Simulation summary

[r2SCAN+rVV10] isolated Mo atom on suspended defect-free single-layer 2H-MoS2, strained 2% biaxially in tension, in its adsorbed configuration (remark: this method missed its lab check): distance from the sheet's mid-plane = 2.70 Å
[B2GP-PLYP-D3(BJ)//ωB97X-D3(BJ)] gas-phase ion-pair formation e⁻ + Sn(OH)(OiPr) → Sn(OH)⁻ + OiPr⁺ (rearranged) + e⁻ (remark: not checked against measurements): thermochemical threshold energy at 0 K = 8.48 eV
[CCSD(T)//PBE0-D3(BJ)] gas-phase reaction TiI(NMe2)3 → TiI(NMe2)2 + NMe2 (remark: not checked against measurements): bond dissociation enthalpy at 298 K = 360.4 kJ/mol
[LAK on r2SCAN geometries] a-InGaO (In:Ga = 1:1), O atom (neighbours Ga at 1.98 Å (which has 5 O), In at 2.18 Å (6 O), In at 2.24 Å (6 O), In at 2.45 Å (4 O); 3.63 Å from the defect) at an O vacancy holding one H (charge -1; as H on metal; the missing O was bonded to 3 In; nearest metals In at 1.7 Å, In at 1.9 Å, In at 2.4 Å, Ga at 3.4 Å and In at 3.4 Å) (remark: such values missed their lab check; a learned potential made the glass; metals trap two of the electrons, and in HSE06 such forms are almost never as stable as charge +1): quadrupole coupling C_Q of ¹⁷O = 2.09 MHz, field-gradient asymmetry η = 0.23